DFT-PBE run on (001) orthorhombic MoGeSi surface [No. 63], t_film = 4.6 Å finished: avg. NN distance rNN = 2.546 Å, film thickness measured between the outermost atomic centers = 2.692 Å, separation of the closest pair of atoms = 2.500 Å
HSE06@PBE run on rhombohedral BiGaO3 [No. 161] finished: computed band gap = 4.3 eV
WC run on Fe2Si [I4/mmm], (001) surface, 8.8 Å film finished: net magnetization = 1.0 μ_B/atom
PET-OMat-S+D3(BJ) (machine-learned potential) run on monoclinic ordered BiSbS1.5Te0.25Se1.25 [No. 6] finished: cell volume per atom = 27 Å³/atom